First-principles data

* Pt-Cu-Sn compound Pt<sub>2</sub>CuSn in I4/mmm: r2SCAN net moment 0.00 μB/atom
* tantalum gallium silicide (Ta<sub>3</sub>GaSi) in Cmmm: r2SCAN net moment 0.00 μB/atom
* OsGe2 in C2/m: r2SCAN net moment 0.00 μB/atom
* strontium erbium oxide (SrEr<sub>2</sub>O<sub>4</sub>) in Pnma: HSE06 (remark: 4f moments left out) net moment 0.00 μB/atom
* hafnium silicide (Hf<sub>5</sub>Si<sub>4</sub>) in P4<sub>1</sub>2<sub>1</sub>2: r2SCAN net moment 0.00 μB/atom
* platinum gallium antimonide (Pt<sub>2</sub>GaSb) in P-6m2: r2SCAN net moment 0.00 μB/atom
* lanthanum yttrium molybdenum oxide (LaY<sub>15</sub>Mo<sub>16</sub>O<sub>48</sub>) in Cm: r²SCAN+U net moment 0.00 μB/atom
* MnFe6Ge in P-6m2: r2SCAN net moment 1.29 μB/atom
* Bi<sub>2</sub>O<sub>2</sub>(SO<sub>3</sub>) in Pc: r²SCAN+rVV10 net moment 0.00 μB/atom
* Cu<sub>16</sub>NiGa<sub>15</sub>Se<sub>24</sub>S<sub>8</sub> in P1: r2SCAN net moment 0.00 μB/atom
* PrIn2Bi in #123: r2SCAN (remark: 4f moments left out) net moment 0.00 μB/atom
* lithium gadolinium arsenide (Li<sub>3</sub>GdAs<sub>2</sub>) in P-3m1: r2SCAN (remark: the magnetic order is undecided) net moment 0.00 μB/atom
* Pb2SbCl in R-3m: HSE06 net moment 0.00 μB/atom
* Y5Ga2Sb2 in Cmce: r2SCAN net moment 0.11 μB/atom
* NiSiO3 in C2/c: r²SCAN+U net moment 0.00 μB/atom
* chromium indium aluminum antimonide (CrIn<sub>3</sub>Al<sub>8</sub>Sb<sub>12</sub>) in P1: r²SCAN+rVV10 (remark: the magnetic order is undecided) net moment 0.12 μB/atom
* Fe2Zn5 in P4/mbm: r2SCAN net moment 0.00 μB/atom
* Ti-V-In compound Ti<sub>2</sub>VIn in P4/mmm: r²SCAN+rVV10 net moment 0.00 μB/atom
* K-Rh-Sn compound KRh<sub>2</sub>Sn in P6<sub>3</sub>/mmc: r2SCAN net moment 0.00 μB/atom
* Sc-Pd compound Sc<sub>5</sub>Pd<sub>3</sub> in P6<sub>3</sub>/mcm: PBEsol net moment 0.00 μB/atom
* Sr<sub>24</sub>BiSb<sub>7</sub>(BO<sub>3</sub>)<sub>8</sub> in P-3m1: r²SCANh net moment 0.00 μB/atom
* LiInTeS in I2<sub>1</sub>2<sub>1</sub>2<sub>1</sub>: r²SCAN+rVV10 net moment 0.00 μB/atom
* indium tungsten selenide (In<sub>7</sub>WSe<sub>20</sub>) in P1: r²SCAN+rVV10 net moment 0.00 μB/atom
* LiGa<sub>3</sub>As<sub>2</sub>Te<sub>2</sub> in P-4m2: r²SCAN+rVV10 net moment 0.00 μB/atom
* silver scandium oxide (AgScO<sub>2</sub>) in P6<sub>3</sub>/mmc: HSE06 net moment 0.00 μB/atom
* Sc<sub>4</sub>CSe<sub>3</sub> in R-3m: r2SCAN net moment 0.00 μB/atom
* AgGe<sub>3</sub>Te<sub>4</sub> in Pm-3m: r²SCAN+rVV10 net moment 0.00 μB/atom
* Ni2GaGe3 in C2221: r2SCAN net moment 0.00 μB/atom
* manganese vanadium oxide (Mn<sub>2</sub>VO<sub>5</sub>) in Pnma: r²SCAN+U net moment 0.50 μB/atom
* SnGe7 in P-43m: r²SCAN+rVV10 net moment 0.00 μB/atom
* barium gallium nitride (Ba<sub>3</sub>Ga<sub>3</sub>N<sub>5</sub>) in C2/c: r2SCAN net moment 0.00 μB/atom
* thallium titanium oxide (Tl<sub>2</sub>Ti<sub>2</sub>O<sub>7</sub>) in Fd-3m: r2SCAN net moment 0.00 μB/atom